Calculated properties

Formula	Space group	System	Method	Remark	Result
BaIrRhO6	P-31m	-	MACE-MPA-0 (machine-learned potential)	-	formation enthalpy -1.39 eV per atom
ordered Zn0.8Hg0.2Se0.2Te0.8	P1	(001) plane strained biaxially by +2.4%	r2SCAN	-	hole conductivity effective mass (directional harmonic mean) 0.186 m_e; strain energy 7.648 meV per atom; mean in-plane stress (negative in compression) 1.792 GPa
V3B2	P4/mbm	+1.6% biaxial strain in the (001) plane, other dimensions held	SevenNet-l3i5 (machine-learned potential)	-	strain energy 9.348 meV per atom; mean in-plane stress (negative in compression) 9.150 GPa
In3Se4	R-3m	-	BEEF-vdW	-	volume per atom 27.8 Å³/atom
TaTiSn2Se8	C2/m	-	PBEsol	-	volume per atom 24.9 Å³/atom
Ca2NbO3	C2/m	-	PBEsol	doubtful: it relaxed to a cell whose proportions differ from the given one's by over 8%	volume per atom 12.1 Å³/atom
Nb4Mo3Ni2	P-3m1	-	r2SCAN+SOC	-	theoretical band gap 0.00 eV
Li2Ti3TaO8	P4332	-	PBEsol	-	electronic density of states near the Fermi level (within about 0.4 eV) 0.465 states/eV per atom; G_VRH 61.50 GPa; VRH-averaged elastic modulus E 159.8 GPa; single-crystal elastic constant C11 194.3 GPa; single-crystal elastic constant C12 101.8 GPa; single-crystal elastic constant C44 74.38 GPa
Sr3Fe2O4Br2	I4/mmm	-	PBEsol+DMFT	-	largest screened d-shell local moment in the paramagnetic phase 3.815 μ_B; highest instantaneous on-site magnetic moment of the d electrons 3.853 μ_B
ordered GeSe0.25Te0.75	Pmc21	+3% (001) biaxial strain, out-of-plane dimension fixed	GW (G0W0 from r2SCAN)	-	theoretical direct band gap 0.785 eV
ordered V2CSn0.5Ge0.5	P-6m2	-	PBEsol	-	single-crystal elastic constant C44 119.1 GPa; Poisson's ratio (Voigt–Reuss–Hill average) 0.270; polycrystalline P-wave velocity 6.719 km s⁻¹; polycrystalline transverse sound velocity 3.774 km s⁻¹; θ_D from elastic constants 541.4 K
Rb4IrO4	C2/m	-	PBEsol	-	maximum local spin moment 1.132 μ_B
ordered CaHf0.5Ti0.5O3	I4/m	-	WC	doubtful: it includes the strain energy of another functional's geometry	formation enthalpy -3.28 eV per atom
ordered CaMgSi0.5Ge0.5	Cm	-	HSE06	-	formation enthalpy -0.54 eV per atom
IrSb	Fm-3m	-	PBEsol	-	bulk modulus B 167 GPa
VCrFe4	F-43m	-	r2SCAN	doubtful	volume per atom 12.9 Å³/atom
Zn3In2Se6	R3	-	HSE12	-	theoretical direct band gap 2.218 eV
MgSnGeO5	C2/c	-	r2SCAN	-	mass density 5.160 g/cm^3; mean NN distance 1.853 Å; lattice parameter a 6.506 Å; b 8.752 Å; unit-cell parameter c 7.269 Å; conventional-cell β 113.1 °
HfSSe	P63mc	-	DD-RSH-CAM	-	theoretical direct band gap 2.341 eV
Pb3Zn4Te7	Cm	-	HSE06	-	theoretical direct band gap 1.584 eV
Ba4YAsO8	Cmmm	-	SevenNet-0 (machine-learned potential)	-	bulk modulus B 87 GPa
Ca6Pt2Au	P-31m	at the lattice parameters of Sr6Pt2Au	r2SCAN	-	electronic density of states near the Fermi level (within about 0.2 eV) 0.596 states/eV per atom
Sc2GeO4	Fd-3m	-	SevenNet-0 (machine-learned potential)	-	min. optical phonon freq. at Γ (imag. as negative) -109.1 cm⁻¹
Ga7N3Sb2As2	P1	-	r2SCAN	-	volume per atom 18.3 Å³/atom
LiBiOSe	P4/nmm	-	r2SCAN	-	formation enthalpy -1.21 eV per atom
ordered Mo0.5W0.5N2	P-6m2	(11-20) plane strained biaxially by +3%	PBEsol	-	theoretical band gap 0.77 eV
dicobalt phosphide (Co2P)	I4/mmm	-	HSEsol	-	bulk modulus B 278 GPa
K2HfTaO6	P4/mmm	67% unlike-species pairs, P4/mmm ordering	PBEsol	-	electronic density of states near the Fermi level (within about 0.4 eV) 0.511 states/eV per atom; energy relative to the Fm-3m ordering 8.895 meV per atom
NaGaBi	C2/m	shear strain of +3.6% between the [100] and [010] directions	PBEsol	-	theoretical band gap 0.00 eV
1T-PtSe2	P-3m1	-	PBEsol	-	electronic density of states near the Fermi level (within about 0.2 eV) 0.283 states/eV per atom; ⟨v_F⟩ 4.663 10⁵ m/s
CsAlS2	Immm	at 8 GPa	HSE06	-	volume per atom 23.9 Å³/atom
Be3Cd3SeTe5	P3m1	-	MACE-MPA-0 (machine-learned potential)	-	min. optical phonon freq. at Γ (imag. as negative) 19.06 cm⁻¹